r²SCAN run on monoclinic O₂Zr, Pt atom occupying a Zr lattice site, total magnetic moment 1 μB for q = -1 and 0 μB for q = -2, metastable configuration at q = -2 (remark: one charge is never the lowest (negative U); such values missed their lab check) finished: reorganization energy in charge state -1, from the optimized geometry of charge state -2 = 1.16 eV, electron–phonon coupling strength (Huang–Rhys factor) in charge state -1, from the geometry of charge state -2 = 29, effective phonon energy at charge -1, -1/-2 configuration coordinate = 34 meV, reorganization energy in charge state -2, from the optimized geometry of charge state -1 = 0.97 eV, electron–phonon coupling strength (Huang–Rhys factor) in charge state -2, from the geometry of charge state -1 = 29, effective phonon energy at charge -2, -1/-2 configuration coordinate = 27 meV
DD-r²SCAN run on diamond cubic Si [Fd-3m], Sn on Si's site next to interstitial F, net spin 0 μB at charge +1 and 1 μB at charge 0, in a metastable form at charge +1 (remark: it has rearranged away from the named sites; one charge is never the lowest (negative U); the pair isn't bound at some charges; such values missed their lab check) finished: reorganization energy in charge state +1, from the optimized geometry of charge state 0 = 0.13 eV, electron–phonon coupling strength (Huang–Rhys factor) in charge state +1, from the geometry of charge state 0 = 12, effective phonon energy at charge +1, +1/0 configuration coordinate = 11 meV, effective phonon energy at charge 0, +1/0 configuration coordinate = 11 meV, emission bandwidth at 0 K for hole capture by a center of charge 0 = 0.08 eV